wurtzite AlN (P63mc), Pt on Al's site, charge -2, spin 1/2, about C1 symmetry, nucleus: Al with 4 N at 1.88 to 1.89 Å, 5.08 Å from the atom with the most spin by PBEsol on HSE06 geometries → quadrupole coupling constant CQ(²⁷Al) 0.24 MHz, atomic spin population (Voronoi partitioning) 0.004 electrons
α-Al2O3, N-Zn pair (N(O)–Zn(Al)), charge -1, spin 1/2, about C1 symmetry, nucleus: Al with 1 N at 1.86 Å and 5 O at 1.86 to 2.01 Å, 1.86 Å from the atom with the most spin by DD-PBE0 on HSE06 geometries → quadrupole coupling constant CQ(²⁷Al) -9.22 MHz, atomic spin population (Voronoi partitioning) 0.000 electrons
hafnon (HfSiO4), Al-La pair (Al(Si)–La(Hf)), charge -1, spin 1/2, about C1 symmetry, nucleus: Al with 4 O at 1.69 to 1.75 Å, part of the defect, 1.75 Å from the atom with the most spin by DD-PBE0 on HSE06 geometries → quadrupole coupling constant CQ(²⁷Al) -11.9 MHz, atomic spin population (Voronoi partitioning) -0.008 electrons
cubic C (No. 227), Al-Be pair (Al(C)–Be(C)), charge +1, spin 1, about C3v symmetry, nucleus: Al with 1 Be at 1.94 Å and 6 C at 1.96 to 2.14 Å, part of the defect, 1.96 Å from the atom with the most spin by HSE06 → quadrupole coupling constant CQ(²⁷Al) -7.41 MHz, η 0.00, atomic spin population (Voronoi partitioning) 0.092 electrons, PAW-sphere s spin population of the atom -0.014 electrons, spin-up minus spin-down p occupation in the atom's PAW sphere 0.045 electrons, d-projected spin magnetization within the atom's PAW sphere 0.062 electrons